Calculated properties

Crystal; System; Method; Remark; Result
Si0.5Ge0.5(100), with OH on each dimer's Si and H on its Ge, on alternate sides of the row; reaction OH* + aniline → NHPh* + H2O, 1.22 nm² cell; ωB97M-V//r²SCAN+rVV10; "r2SCAN+rVV10 missed its lab check on barriers; one random arrangement of the alloy"; "energy barrier with respect to the adsorbed state 1.55 eV; transition-state level, with the zero of energy at the separated reactants 0.76 eV"
gas-phase ion-pair formation e⁻ + Al(iPr)Cl2 → Al(iPr)Cl⁺ + Cl⁻ + e⁻; -; B2GP-PLYP-D3(BJ)//ωB97X-D3(BJ); not checked against measurements; thermochemical threshold E_th(0 K) 8.22 eV